Computed values

According to AM05, Al4N3As [Cm] has an average DOS within approximately ±0.4 eV of the Fermi level of 0.047 states/eV per atom.
At the optB86b-vdW level, MgZn$_3$Zr$_4$Bi$_4$ [I4mm, No. 107] shows an average DOS within approximately ±0.4 eV of the Fermi level of 0.488 states/eV per atom.
At the PBEsol level, Co$_6$SiGe [Fm-3m, No. 225] shows an average DOS within approximately ±0.4 eV of the Fermi level of 1.528 states/eV per atom, a near-E$_F$ spin polarization of -31.09 %, a G$_{VRH}$ of 122.5 GPa, a Young's modulus (Voigt–Reuss–Hill average) of 315.8 GPa, a highest zone-center phonon frequency of the computed cell of 339.0 cm-1 and a maximum local spin moment of 0.449 μB.
According to PBEsol, Ca$_2$Pt$_5$AuAl$_4$ [Cmmm, No. 65] (+0.75% uniaxial strain along [001]) (remark: doubtful) has an average DOS within approximately ±0.4 eV of the Fermi level of 0.315 states/eV per atom.